Simulation summary

compound  space group  case  method  remark  result
monoclinic CaGe₂O₅  -  point defect In_Ge (4-fold site), 1 of 8 replaced  r2SCAN  -  net spin magnetisation per cell 1 Bohr magnetons; max. atomic spin moment ms 0.253 Bohr magnetons
fcc cobalt  -  point defect W_Co, 1 of 27 replaced  r2SCAN  doubtful  net spin magnetisation per cell 45.34 Bohr magnetons
RbCdInCl6  P312  neutral Cl vacancy, 27-atom cell  AM05  -  net spin magnetisation per cell 1 Bohr magnetons; max. atomic spin moment ms 0.483 Bohr magnetons
wurtzite-derived Mg₂PN₃  -  point defect Ag_Mg, 1 of 16 replaced  PBEsol  doubtful: the moment doesn't fit the electron count, so bands are partly filled on this k-mesh  net spin magnetisation per cell 0.775 Bohr magnetons; max. atomic spin moment ms 0.181 Bohr magnetons